Computed values

With PBEsol, we obtain for Ba<sub>2</sub>Au<sub>2</sub>Zn [C2/m, #12] a DOS near E<sub>F</sub> (about ±0.2 eV) of 0.657 states/eV per atom.